DFT results

crystal, symmetry, case, functional, remark, result, experiment
ZrSiO4, F-43m, on the lattice of GeSiO4, PW91, doubtful, hole effective mass m_h* harmonically averaged over directions 2.646 m_0, -
C3Si2, R3m, "+1.5% biaxial strain in the (0001) plane, other dimensions held", r2SCAN, -, hole effective mass m_h* harmonically averaged over directions 0.591 m_0, -
ordered Mg0.4Zn0.6Se, R3m, -, PBEsol, -, hole effective mass m_h* harmonically averaged over directions 0.337 m_0, -
rhombohedral BaTiO3, -, -, BLYP, -, hole effective mass m_h* harmonically averaged over directions 1.652 m_0, -
Ga6PAs5, P3m1, -, revPBE+D3, -, hole effective mass m_h* harmonically averaged over directions 0.117 m_0, -
fluorite TiO2, -, -, AM05, -, hole effective mass m_h* harmonically averaged over directions 0.572 m_0, "TiO2 (anatase, I41/amd): hole mass = 0.8 m_e (298 K)"
GeSi13, R3m, -, TPSS, -, hole effective mass m_h* harmonically averaged over directions 0.235 m_0, -
Y3Al5N8, Cmm2, -, LDA, -, hole effective mass m_h* harmonically averaged over directions 0.450 m_0, -
KAg2PS4, I-42m, +2% biaxial strain in the (100) plane, PBE, -, hole effective mass m_h* harmonically averaged over directions 0.723 m_0, -
Sr2ZrSnO6, C2/m, "+1.5% biaxial strain in the (001) plane, other dimensions held", PBE, doubtful, hole effective mass m_h* harmonically averaged over directions 2.165 m_0, -
B4P3N, P-43m, -, PBE, -, hole effective mass m_h* harmonically averaged over directions 0.278 m_0; polycrystalline shear modulus in the Voigt-Reuss-Hill approximation 182.1 GPa; aggregate Young's modulus Y (VRH) 412.2 GPa; elastic modulus C11 388.4 GPa; elastic modulus C12 85.47 GPa, -
Sn3Ge4SeTe6, Cm, -, TASK, -, hole effective mass m_h* harmonically averaged over directions 0.201 m_0, -